{"formula": "bare Si(100), with buckled dimers (p(2×2))", "case": "reaction Si3H8 → SiH(SiH3)2* + H*, 1.18 nm² cell", "xc": "HSE06-D3(BJ)//r²SCAN+rVV10", "remark": "r2SCAN+rVV10 missed its lab check on barriers; a lower path may exist; an unconfirmed saddle; the saddle may be that of another motion", "activation barrier (from the adsorbed state) [eV]": 0.09, "transition-state energy (relative to the separated reactants) [eV]": -0.96}
{"formula": "amorphous SiO2 terminated with free OH groups at 1.4 per nm²", "case": "etch step (*O)3Si(OH) + H2O(g) → (*O)2Si(OH)2 + *OH (H2O breaking the Si-O back bond), at the Si that starts bonded to O at 1.62, O at 1.64, O at 1.64 and O at 1.66 Å, whose 1.66 Å bond breaks, 1.45 nm² cell", "xc": "HSE06-D3(BJ)//r²SCAN+rVV10 with a ωB97M-V cluster correction", "remark": "r2SCAN+rVV10 missed its lab check on barriers; a higher saddle may lie on the way; one patch of a glass that a learned potential made; one site of one small amorphous model; other bonds change too; the surface is metastable, as it has a lower form", "activation barrier (from the adsorbed state) [eV]": 1.10, "transition-state energy (relative to the separated reactants) [eV]": 0.04, "reverse barrier [eV]": 1.95, "overall barrier (largest rise from any state to a later one) [eV]": 1.13}
{"formula": "Si0.5Ge0.5(100), with OH on each dimer's Si and H on its Ge, on alternate sides of the row", "case": "reaction OH* + aniline → NHPh* + H2O, 1.22 nm² cell", "xc": "r²SCAN+rVV10", "remark": "this method missed its lab check on barriers; one random arrangement of the alloy", "activation barrier (from the adsorbed state) [eV]": 1.53, "transition-state energy (relative to the separated reactants) [eV]": 0.77}